Simulation summary

Within HSE06 on r2SCAN geometries, an O atom (bonded to 1 In and 2 Zn; 3.18 Å from the defect) at interstitial H (charge -1; as a hydroxyl; nearest metals Zn at 2.4 Å, In at 2.6 Å, In at 2.7 Å, Zn at 2.8 Å and In at 2.9 Å) in amorphous In-Zn oxide (In:Zn = 2:1) (remark: such values missed their lab check; a learned potential made the glass; it may ionize in a larger cell; metals trap two of the electrons, and in HSE06 such forms are almost never as stable as charge +1; includes a lasting rearrangement of the glass) is found to have a ¹⁷O quadrupolar coupling constant C_Q of 1.77 MHz.

An O atom (bonded to 3 In; to 4 In without the defect; 2.36 Å from the defect) at an O vacancy holding one H (charge +1; as H on metal; the missing O was bonded to 3 In; nearest metals In at 1.9 Å, In at 2.1 Å, In at 2.3 Å, In at 3.1 Å and Ga at 3.3 Å) in amorphous In-Ga-Zn oxide (In:Ga:Zn = 2:1:1) was studied in HSE06 on r2SCAN geometries (remark: such values missed their lab check; a learned potential made the glass), where its ¹⁷O quadrupolar coupling constant C_Q equals 6.04 MHz.

Within LAK on r2SCAN geometries, an O atom (bonded to 1 In and 3 Zn; 2.90 Å from the defect) at an O vacancy with one H 3.5 Å away (charge -1; as H on metal; the missing O was bonded to 1 In and 3 Zn; the metals nearest to the vacant site are In at 1.6 Å, Zn at 1.9 Å, Zn at 2.6 Å, Zn at 2.6 Å and Zn at 3.0 Å) in amorphous In-Zn oxide (In:Zn = 1:5) (remark: such values missed their lab check; a learned potential made the glass; metals trap two of the electrons, and in HSE06 such forms are almost never as stable as charge +1; includes a lasting rearrangement of the glass) is found to have a ¹⁷O quadrupolar coupling constant C_Q of 2.35 MHz.

An O atom (bonded to 4 In; 3.41 Å from the defect) at an O vacancy (charge 0; the missing O was bonded to 2 In and 1 Ga; nearest metals Ga at 1.6 Å, In at 1.9 Å, In at 2.6 Å, Ga at 3.1 Å and In at 3.6 Å) in amorphous In-Ga oxide (In:Ga = 2:1) was studied in HSE06 on r2SCAN geometries (remark: such values missed their lab check; a learned potential made the glass), where its ¹⁷O quadrupolar coupling constant C_Q equals 1.58 MHz.

An O atom (bonded to 1 In and 2 Ga; to 2 In and 2 Ga without the defect; 3.06 Å from the defect) at interstitial H (charge +1; as a hydroxyl; nearest metals In at 2.5 Å, Ga at 2.7 Å, In at 2.7 Å, In at 2.8 Å and Ga at 2.9 Å) in a-In-Ga-O (cation ratio In:Ga = 1:1) was studied in HSE06 on r2SCAN geometries (remark: such values missed their lab check; a learned potential made the glass), where its ¹⁷O quadrupolar coupling constant C_Q equals 3.52 MHz.

An O atom (bonded to 1 In and 3 Zn; 2.89 Å from the defect) at an O vacancy holding one H (charge -1; as H on metal; the missing O was bonded to 1 In and 2 Zn; nearest metals Zn at 1.9 Å, Zn at 2.0 Å, In at 2.4 Å, In at 2.7 Å and Zn at 2.8 Å) in amorphous multicomponent oxide with In, Ga and Zn cations in a mole ratio of 5:1:6 was studied in DFT (r2SCAN) (remark: such values missed their lab check; a learned potential made the glass; metals trap two of the electrons, and in HSE06 such forms are almost never as stable as charge +1), where its ¹⁷O quadrupolar coupling constant C_Q equals -2.01 MHz and its EFG asymmetry parameter η equals 0.82.

An O atom (bonded to 1 Ga and 3 Zn; 3.57 Å from the defect) at an O vacancy holding one H (charge -1; as H on metal; the missing O was bonded to 1 Ga and 3 Zn; nearest metals Zn at 1.7 Å, Zn at 1.9 Å, Ga at 2.2 Å, Zn at 2.6 Å and Ga at 3.2 Å) in a-Ga-Zn-O (cation ratio Ga:Zn = 1:1) was studied in LAK on r2SCAN geometries (remark: such values missed their lab check; a learned potential made the glass; metals trap two of the electrons), where its ¹⁷O quadrupolar coupling constant C_Q equals 4.02 MHz.

An O atom (bonded to 2 Ga and 1 Zn; to 2 Ga and 2 Zn without the defect; 2.87 Å from the defect) at interstitial H (charge +1; as a hydroxyl; nearest metals Zn at 2.5 Å, In at 2.7 Å, Zn at 3.0 Å, Zn at 3.1 Å and Ga at 3.4 Å) in amorphous InGaZnO4 of low density (5.24 g/cm³) was studied in DFT (r2SCAN) (remark: such values missed their lab check; a learned potential made the glass; includes a lasting rearrangement of the glass), where its ¹⁷O quadrupolar coupling constant C_Q equals 5.00 MHz and its EFG asymmetry parameter η equals 0.33.